First-principles data

- tetragonal In3 Sc2 Zr1 (P4/mmm, No. 123): DFT-r2SCAN plasma frequency 3.81 eV, rms Fermi velocity 4.57 ×10⁵ m/s, resistivity times mean free path 16.8 ×10⁻¹⁶ Ω m², lowest plasma frequency 2.99 eV, highest plasma frequency 4.16 eV, resistivity times mean free path along best axis 14.2 ×10⁻¹⁶ Ω m²
- monoclinic Bi3 Pd7 (C2/m, No. 12): DFT-r2SCAN plasma frequency 3.53 eV, rms Fermi velocity 4.36 ×10⁵ m/s, resistivity times mean free path 18.7 ×10⁻¹⁶ Ω m², lowest plasma frequency 3.38 eV, highest plasma frequency 3.61 eV, resistivity times mean free path along best axis 18.0 ×10⁻¹⁶ Ω m²
- monoclinic Pt2 Y1 Zr1 (P2_1/m, No. 11): DFT-r2SCAN plasma frequency 3.46 eV, rms Fermi velocity 3.61 ×10⁵ m/s, resistivity times mean free path 16.5 ×10⁻¹⁶ Ω m², lowest plasma frequency 3.20 eV, highest plasma frequency 3.60 eV, resistivity times mean free path along best axis 15.6 ×10⁻¹⁶ Ω m²
- YZrGe (P4/nmm): DFT-r2SCAN plasma frequency 2.88 eV, rms Fermi velocity 3.33 ×10⁵ m/s, resistivity times mean free path 21.2 ×10⁻¹⁶ Ω m², lowest plasma frequency 1.83 eV, highest plasma frequency 3.29 eV, resistivity times mean free path along best axis 16.8 ×10⁻¹⁶ Ω m²